Computed values

compound  symmetry  system  functional  remark  result
amorphous SiO2 on amorphous InGaZnO4 (model 2)  -  Si atom (bonded to 3 O at 1.59 Å and 1 Cl at 2.12 Å; bonded to the added Cl; 1.8 Å into the amorphous SiO2 from the interface) at an O vacancy with added Cl (charge +1; 0.4 Å into the amorphous SiO2 from the interface) in a stack  r2SCAN ΔSCF on HSE06 geometries  atoms' shifts narrowly missed their lab check; one small model of the interface; includes a wider rearrangement of the stack; the frozen core made Si's shifts 12% too large in test molecules  Si 2p core-level shift (CLS) referenced to the same atom in the defect-free cell 0.80 eV
hexagonal La2O3  -  lanthanum-site germanium neighboring hydrogen in an interstitial position (Ge(La)–H(i)), charge +1, spin 1/2, about Cs symmetry, nucleus: O with 1 Ge at 1.88 Å and 3 La at 2.52 to 2.60 Å, 1.88 Å from the atom with the most spin  PBEsol on HSE06 geometries  this charge is never the stable one  ¹⁷O isotropic hyperfine coupling constant -79.7 MHz; ¹⁷O dipolar hyperfine coupling T (A∥ = a_iso + 2T) -16.3 MHz; ¹⁷O quadrupolar coupling constant CQ -4.65 MHz; ∫(ρ↑ − ρ↓) dV over the atom's Voronoi cell 0.120 electrons
zincblende ZnS  -  copper in an interstitial position (Cu(i))  HSE06 + a hydrogenic model with r2SCAN's band mass  a lower state may be missing; less sure for a partly filled d or f shell; the host's gap may be too narrow; this method missed its lab check  (0/+) charge transition level above the VBM 3.34 eV; (0/+) charge transition level below the CBM 0.04 eV
bare Ru(0001) surface  -  ordered monolayer of the phosphonic acid C7H9O3P (R-PO(OH)2 → RPO3H* + ½ H2, R = benzyl)  rev-vdW-DF2  this kind of calculation missed its lab check  grafting density giving the lowest per-molecule energy (of 3.17, 3.97 and 4.54) 3.97 molecules/nm²
HfSiO4  I41/amd  silicon-site phosphorus neighboring the silicon vacancy (P(Si)–V(Si)), charge 0, C1 symmetry, local vibrational mode: the 2nd highest of 2  PBEsol at r2SCAN's lattice  its lab check passed, but had no case like this; may lie within the host's longitudinal optical band  ν_harm 1120 cm⁻¹
bulk Y2O3  Ia-3  etch reaction 1/2 Y2O3(s) + 3 HCl(g) + 2 THF(g) → YCl3(THF)2(g) + 1.5 H2O(g)  ωB97M-V//r2SCAN+rVV10  only r2SCAN+rVV10 has a lab check's verdict  overall energy of reaction per atom etched -1.56 eV
InF3(01-12)  -  ligand transfer F* + Al(C2H5)3 → C2H5* + AlF(C2H5)2, which hands C2H5 to a top In atom (originally bonded to 6 F), 1.17 nm² cell  RPBE//r2SCAN+rVV10  r2SCAN+rVV10 missed its lab check on barriers; a lower path may exist; the saddle may be that of another motion  activation barrier relative to the adsorbed state 0.40 eV; ETS − E_separated reactants -0.55 eV; activation energy of the reverse reaction, measured from the adsorbed products 0.40 eV
orthorhombic perovskite ZrPbO3  Pbam  silver in an interstitial position (Ag(i))  r²SCAN  this charge state isn't settled  d_min(Ag–O), q = -3 2.38 Å; d_min(Ag–O), q = -5 2.37 Å
oxygen vacancy with an added fluorine atom near the interface of amorphous SiO2 deposited on β-Ga2O3(-201)  -  1.0 Å from interface 1 on the β-Ga2O3 side  HSE  one site in one model; shallow levels aren't counted  stable charge across the gap of β-Ga2O3 1 e
clean Si-Co-Si trilayer-terminated CoSi2(111)  -  surface Co atom (bonded to 6 Si, and to Cl and W of the adsorbate; 0.5 Å below the adsorbate-free surface's top heavy atom) beside reacted WOCl4 (split into Cl2OW (on Co and Si), Cl (on Si) and Cl (on Co and Si)), at a coverage of 0.91/nm²  r2SCAN on r2SCAN+rVV10 geometries  other products may be lower  ground-state Bader charge of Co -0.59 e; Bader charge of Co with the core hole (hole charge included) -0.39 e
AlP (F-43m) with Zn on 3.12% of the Al sites (7.6×10²⁰ cm⁻³)  -  periodic array of neutral dopants, at the undoped r2SCAN lattice, no spin-orbit coupling  r²SCAN  not checked against measurements  hole Fermi energy Ev − EF of the undoped host at equal hole density in the rigid-band approximation 0.129 eV; D(EF) for rigid bands of the pure host at matched hole density 8.5e+21 per eV per cm³
polar orthorhombic (Pca21) HfO2 with Se on 1.56% of the anion sites  -  no applied stress or strain, modeled with a Hf32O63Se cell  r2SCAN+rVV10  -  average AIM (Bader) charge of Hf 2.72 e; average AIM (Bader) charge of O -1.37 e; average AIM (Bader) charge of Se -1.03 e